{"formula": "reaction Ni(Cp)* → Ni(cyclo[CCHCHCHCH])* + H* on Si-terminated NiSi2(111) precovered with 15.6 Ni per nm²", "case": "supercell area of 1.15 nm²", "xc": "RPBE//rev-vdW-DF2", "remark": "it binds differently on the clean surface", "transition-state destabilisation relative to the clean surface, both energies referenced to the gas (positive = less stable) [eV]": -0.34}
{"formula": "MoBr₄* → MoBr₃* + Br* on Mo(110) precovered with 14.3 Al/nm²", "case": "supercell area of 1.12 nm²", "xc": "r2SCAN+rVV10//rev-vdW-DF2", "remark": "the same calculation in rev-vdW-DF2 missed its lab check on clean surfaces' barriers; the clean surface's value is doubtful", "transition-state destabilisation relative to the clean surface, both energies referenced to the gas (positive = less stable) [eV]": 2.99}
{"formula": "the reaction NH3* → NH2* + H* on Ru(10-15) precovered with 2.4 Me-amd per nm²", "case": "1.69 nm² cell, Me-amd: N,N'-dimethylacetamidinate", "xc": "RPBE//rev-vdW-DF2", "remark": "the clean surface's cell may differ in width", "transition-state destabilisation relative to the clean surface, both energies referenced to the gas (positive = less stable) [eV]": 1.05}
{"formula": "the reaction SiH3Cl* → SiH3* + Cl* on Si-terminated NbSi2(10-12) precovered with 6.5 Br per nm²", "case": "1.53 nm² cell", "xc": "optB88-vdW//rev-vdW-DF2", "remark": "the same calculation in rev-vdW-DF2 missed its lab check on clean surfaces' barriers; the surface itself rearranges; only an estimate, as no saddle converged; it binds differently on the clean surface", "transition-state destabilisation relative to the clean surface, both energies referenced to the gas (positive = less stable) [eV]": 1.35}
{"formula": "reaction Co(acac)3* → Co(acac)2* + acac* on Si-terminated CoSi2(111) precovered with 16.1 Si per nm²", "case": "1.49 nm² cell, acac: acetylacetonate", "xc": "r2SCAN+rVV10//rev-vdW-DF2", "remark": "the same calculation in rev-vdW-DF2 missed its lab check on clean surfaces' barriers; the barrier may be far too high, as the path may not begin at the reactant's lowest pose; DFT didn't follow the whole path; it binds differently on the clean surface; the clean surface's value is doubtful", "transition-state destabilisation relative to the clean surface, both energies referenced to the gas (positive = less stable) [eV]": 0.22}
{"formula": "MoOBr* → MoBr* + O* on Si-terminated Mo₃Si(110) with 8.9 O nm⁻² preadsorbed", "case": "supercell area of 1.35 nm²", "xc": "RPBE//rev-vdW-DF2", "remark": "the layer has a lower arrangement that the search missed; the layer rearranges into a higher form than its reference, and a lower one may exist", "transition-state destabilisation relative to the clean surface, both energies referenced to the gas (positive = less stable) [eV]": 0.30}
{"formula": "SiH₃Cl(ads) → SiH₂Cl(ads) + H(ads) on Si-terminated IrSi(011), axes b < a < c, at an F precoverage of 10.2 nm⁻²", "case": "supercell area of 1.57 nm²", "xc": "rev-vdW-DF2", "remark": "this method missed its lab check on clean surfaces' barriers; the layer has a lower arrangement that the search missed; the saddle has no imaginary mode on a rigid slab; the surface itself rearranges; counts from the reactant's rearranged layer; the top may be too high, as its layer is in a higher form than the reactant's; the search may have missed a lower arrangement of the layer; may include a further rebuilding of the surface; DFT didn't follow the whole path; the clean surface's value is doubtful", "transition-state destabilisation relative to the clean surface, both energies referenced to the gas (positive = less stable) [eV]": 0.16}
{"formula": "reaction Ni(iPr-dad)2* → Ni(CH3CH(CH3)NCHCHNC(CH3)CH3)(iPr-dad)* + H* on Al/Ni-terminated NiAl(110) precovered with 21.9 Ni per nm²", "case": "1.64 nm² cell, iPr-dad: 1,4-diisopropyl-1,4-diazabutadiene", "xc": "r2SCAN+rVV10//rev-vdW-DF2", "remark": "the same calculation in rev-vdW-DF2 missed its lab check on clean surfaces' barriers; may include the slab's own magnetism; it binds differently on the clean surface", "transition-state destabilisation relative to the clean surface, both energies referenced to the gas (positive = less stable) [eV]": -1.54}
{"formula": "CH₃CH₂OH* → CH₃CH₂O* + H* on Ir(111) already carrying 2.9 × 10¹⁴ CH₂CHCH₂/cm²", "case": "supercell area of 1.03 nm²", "xc": "r2SCAN+rVV10//rev-vdW-DF2", "remark": "the same calculation in rev-vdW-DF2 missed its lab check on clean surfaces' barriers; it binds differently on the clean surface", "transition-state destabilisation relative to the clean surface, both energies referenced to the gas (positive = less stable) [eV]": 0.18}
{"formula": "reaction Rh(hfac)(CO)2* → Rh(CO)2* + hfac* on Rh(111) precovered with 2.5 I per nm²", "case": "1.57 nm² cell, hfac: hexafluoroacetylacetonate", "xc": "r2SCAN+rVV10//rev-vdW-DF2", "remark": "the same calculation in rev-vdW-DF2 missed its lab check on clean surfaces' barriers; the barrier may be too high, as the path starts above the reactants' lowest state; the slab's lower magnetic state isn't used; the clean surface's cell may differ in width", "transition-state destabilisation relative to the clean surface, both energies referenced to the gas (positive = less stable) [eV]": 0.42}
{"formula": "SiH₃N(CH₃)₂* splitting into N(CH₃)₂* and SiH₃* on the (111) facet of C54-TiSi₂, Si-terminated, with 1.7 C₆H₆ per nm² preadsorbed", "case": "supercell area of 1.82 nm²", "xc": "rev-vdW-DF2", "remark": "this method missed its lab check on clean surfaces' barriers; the barrier may be too high, as the path starts above the reactants' lowest state; the clean surface's cell may differ in width; the clean surface's value is doubtful", "transition-state destabilisation relative to the clean surface, both energies referenced to the gas (positive = less stable) [eV]": -0.02}
{"formula": "the reaction SiHCl3* → SiHCl2* + Cl* on Si-terminated TaSi2(10-12) precovered with 17.7 Ta per nm²", "case": "1.53 nm² cell", "xc": "RPBE//rev-vdW-DF2", "remark": "the layer has a lower arrangement that the search missed; the saddle is mainly another motion than the bond's breaking; the clean surface's value is doubtful; further bonds break past the saddle; it binds differently on the clean surface", "transition-state destabilisation relative to the clean surface, both energies referenced to the gas (positive = less stable) [eV]": -0.61}
{"formula": "step Si₂H₆* + F* -> SiH₃SiH₂* + HF* on Si-terminated tetragonal MoSi₂(112) at 14.5 F per nm² precoverage", "case": "supercell area of 1.24 nm²", "xc": "rev-vdW-DF2", "remark": "this method missed its lab check on clean surfaces' barriers; the layer has a lower arrangement that the search missed; the barrier may be too high, as the path starts above the reactants' lowest state; the surface itself rearranges; the layer rearranges into a higher form than its reference, and a lower one may exist; may include a further rebuilding of the surface", "transition-state destabilisation relative to the clean surface, both energies referenced to the gas (positive = less stable) [eV]": 1.53}
{"formula": "the reaction SiHCl3* → SiCl3* + H* on Ni/Si-terminated NiSi(111) precovered with 0.6 iPr-dad per nm²", "case": "1.54 nm² cell, iPr-dad: 1,4-diisopropyl-1,4-diazabutadiene", "xc": "rev-vdW-DF2", "remark": "this method missed its lab check on clean surfaces' barriers; the clean surface's cell may differ in width", "transition-state destabilisation relative to the clean surface, both energies referenced to the gas (positive = less stable) [eV]": -0.13}
{"formula": "SiCl₃OH* → SiCl₃* + OH* on tetragonal WSi₂(112) (Si-terminated) with 12.9 O/nm² preadsorbed", "case": "supercell area of 1.24 nm²", "xc": "rev-vdW-DF2", "remark": "this method missed its lab check on clean surfaces' barriers; the surface itself rearranges; may include a further rebuilding of the surface; only an estimate, as no saddle converged; it binds differently on the clean surface; the clean surface's value is doubtful", "transition-state destabilisation relative to the clean surface, both energies referenced to the gas (positive = less stable) [eV]": 0.63}